DFT results

Calculations on In2MnSnTe4 (I-42m) (-0.8% biaxial strain in the (001) plane) with LDA yield a largest on-site spin moment of 3.949 μ_B.
With PBE+U, we obtain for Sr4Fe6SbO12 (Fmm2) a largest on-site spin moment of 4.200 μ_B.
Calculations on KFeTe2 (C2/c) (+3% biaxial strain in the (010) plane, other dimensions held) with PBE+U yield a largest on-site spin moment of 3.543 μ_B.
Calculations on HfVN2F2 (Pm) (+2.25% shear strain between [100] and [010]) with HSE06 yield a largest on-site spin moment of 0.808 μ_B.
Calculations on Ca4Mn9O17 (C2) with PBE+U yield a largest on-site spin moment of 4.460 μ_B.
With r2SCAN, we obtain for GeCrO3 (P-1) a largest on-site spin moment of 3.640 μ_B.
Calculations on a two-dimensional structure of CoCl2 (+4% uniaxial strain along a shortest lattice vector) with PBE yield a largest on-site spin moment of 2.469 μ_B, an E_strained − E_unstrained of 4.380 meV per atom and a 2D uniaxial stress σ (positive in tension) of 1.128 N/m.
Calculations on SrMnS3 (P63mc) with r2SCAN yield a largest on-site spin moment of 3.075 μ_B.
Calculations on ordered FeS0.5Se0.5 (P21/m) with PBE yield a largest on-site spin moment of 2.605 μ_B.
Calculations on Sr4MnOsO8 (Cmmm) with r2SCAN yield a largest on-site spin moment of 3.670 μ_B.
Calculations on YW2CoO8 (P2) with r2SCAN yield a largest on-site spin moment of 2.590 μ_B.
With PBE, we obtain for SrFe2P4O14 (P-1) (spins alternating (001) planes) a largest on-site spin moment of 4.645 μ_B.